Relaxed structures from a DFT study of an O dangling bond (backed by two Hf) near the interface of amorphous HfO2 on monolayer MoS2

They can include metastable forms and reference structures, such as a clean host or a free molecule. Learned potentials proposed many of the starting structures, and made any amorphous part.

A reaction's end (H8Hf46Mo16O96S32), relaxed in HSE06+D3(BJ):
198
Lattice="12.6898 0 0 0 10.9897 0 0 0 19.6023" pbc="T T T"
S 7.668 1.364 1.539
S 6.083 4.11 1.548
S 9.277 4.102 1.541
S 12.455 4.101 1.544
S 10.861 6.848 1.512
S 1.35 6.851 1.533
S 7.67 6.867 1.534
S 2.943 9.622 1.542
S 9.266 9.629 1.544
S 12.461 9.618 1.511
S 1.344 1.365 1.552
S 4.5 1.37 1.561
S 10.862 1.371 1.558
S 2.921 4.105 1.576
S 4.492 6.875 1.575
S 6.091 9.618 1.57
Mo 10.867 8.689 3.037
Mo 12.448 0.441 3.078
Mo 2.918 0.452 3.098
Mo 6.091 0.454 3.096
Mo 9.26 0.454 3.077
Mo 1.336 3.19 3.105
Mo 4.511 3.197 3.102
Mo 7.68 3.199 3.07
Mo 10.862 3.205 3.088
Mo 2.922 5.943 3.097
Mo 6.096 5.948 3.082
Mo 9.265 5.948 3.055
Mo 12.448 5.944 3.064
Mo 1.35 8.686 3.055
Mo 4.512 8.7 3.1
Mo 7.684 8.693 3.079
S 1.318 1.347 4.626
S 4.506 1.365 4.639
S 7.68 1.374 4.621
S 10.838 1.36 4.611
S 2.93 4.115 4.643
S 6.109 4.119 4.619
S 9.264 4.128 4.608
S 12.44 4.132 4.622
S 1.334 6.866 4.613
S 4.518 6.861 4.629
S 7.692 6.864 4.608
S 10.846 6.865 4.577
S 2.912 9.6 4.624
S 6.107 9.608 4.638
S 9.286 9.591 4.59
S 12.457 9.576 4.567
H 11.014 10.122 6.867
H 11.191 7.442 7.034
H 8.981 3.507 7.116
O 2.449 2.044 7.23
O 11.812 10.585 7.186
O 12.065 2.441 7.283
O 9.322 10.731 7.349
O 12.081 7.514 7.387
H 6.263 5.473 7.456
Hf 10.476 1.332 7.561
O 1.534 4.745 7.608
O 6.709 6.325 7.573
O 3.583 6.621 7.637
O 8.909 2.853 7.827
O 5.276 3.91 7.787
O 4.273 9.812 7.821
O 1.869 9.798 7.95
O 5.12 1.115 8.248
Hf 3.064 0.532 8.317
Hf 0.977 2.828 8.325
Hf 3.535 4.726 8.274
O 10.985 4.938 8.348
O 7.515 9.01 8.477
Hf 0.002 9.242 8.478
Hf 6.523 2.616 8.65
Hf 0.051 5.801 8.557
Hf 3.238 8.231 8.627
Hf 5.953 10.249 8.824
O 1.25 7.534 9.032
O 7.475 0.718 9.184
O 1.023 1.088 9.298
Hf 7.191 7.1 9.269
Hf 9.112 10.106 9.26
O 10.488 0.789 9.431
O 9.096 6.437 9.426
O 10.72 8.877 9.403
O 2.938 3.205 9.587
O 7.47 4.371 9.558
O 5.258 8.09 9.567
Hf 9.581 4.428 9.665
O 0.542 4.253 9.896
O 3.671 5.548 10.158
O 3.152 0.173 10.315
O 12.176 6.545 10.423
O 0.463 9.675 10.394
O 5.928 2.545 10.521
O 11.087 3.216 10.623
O 3.026 8.27 10.747
O 8.433 8.534 10.829
O 5.79 10.588 10.757
Hf 10.2 7.391 10.923
O 8.554 2.66 11.015
O 6.47 6.223 11.065
Hf 1.17 0.522 11.203
Hf 0.88 7.885 11.202
Hf 10.301 1.566 11.331
Hf 4.594 6.97 11.291
O 8.866 10.945 11.254
Hf 7.11 1.075 11.404
Hf 2.922 4.006 11.444
O 10.249 5.379 11.391
Hf 6.822 4.165 11.556
Hf 12.184 4.689 11.64
O 1.495 5.473 11.948
Hf 4.043 10.209 11.851
O 1.786 2.306 12.097
O 11.65 8.247 12.118
O 12.046 0.769 12.195
O 4.867 4.263 12.276
O 5.208 8.606 12.468
O 2.095 10.267 12.502
Hf 8.274 9.324 12.722
O 4.559 0.645 13.028
O 6.867 2.446 13.025
O 8.179 4.702 13.024
O 9.283 7.427 12.983
O 1.527 7.903 13.045
O 3.766 6.552 13.15
O 7.144 10.898 13.153
O 9.812 1.707 13.303
O 12.323 3.608 13.368
O 9.97 9.854 13.49
O 2.771 4.053 13.668
O 12.211 6.177 13.668
Hf 1.785 6.089 13.997
Hf 11.058 7.968 14.046
Hf 11.193 0.37 14.135
Hf 1.326 2.615 14.143
O 6.029 5.981 14.193
Hf 8.55 3.048 14.273
Hf 5.041 7.776 14.323
Hf 5.917 0.92 14.425
Hf 4.635 4.506 14.436
Hf 8.067 6.317 14.387
O 7.192 8.34 14.367
Hf 1.615 9.472 14.39
O 12.266 9.607 14.524
O 1.707 0.554 14.671
O 3.568 9.114 14.837
O 4.798 2.531 15.117
O 10.018 6.213 15.125
Hf 11.581 4.809 15.183
O 12.454 1.78 15.339
O 0.946 4.575 15.327
O 10.201 3.302 15.446
O 1.355 7.552 15.382
O 7.538 1.82 15.522
O 7.836 4.566 15.502
O 3.43 5.84 15.479
O 5.725 10.328 15.64
O 10.201 0.557 15.804
O 9.971 8.738 15.868
O 2.272 2.608 16.101
O 5.256 7.836 16.353
O 12 6.537 16.455
O 7.862 6.973 16.465
O 5.297 4.535 16.583
Hf 7.078 8.935 16.568
O 1.656 9.691 16.642
Hf 1.296 0.736 16.714
Hf 3.904 9.524 16.843
Hf 11.242 2.102 17.028
Hf 4.248 2.474 17.081
Hf 10.19 7.145 17.109
O 8.093 10.551 17.148
O 11.849 4.086 17.157
O 3.354 0.548 17.286
Hf 1.237 3.996 17.292
Hf 7.216 5.099 17.316
Hf 0.839 7.738 17.252
Hf 10.277 10.209 17.345
O 12.086 0.147 17.403
Hf 3.811 5.997 17.446
Hf 7.762 1.579 17.491
O 3.074 7.927 17.795
O 5.816 1.591 17.899
O 1.648 5.933 17.855
O 11.633 8.487 17.925
O 0.565 2.225 18.006
O 3.264 4.008 18.037
O 7.833 3.461 18.121
O 5.66 9.49 18.124
O 9.756 1.296 18.178
O 9.177 5.686 18.214
O 8.997 8.547 18.251
O 5.68 6.096 18.509
H 5.84 10.367 18.484
H 9.546 4.906 18.634
H 5.842 6.849 19.08
H 8.89 8.434 19.196
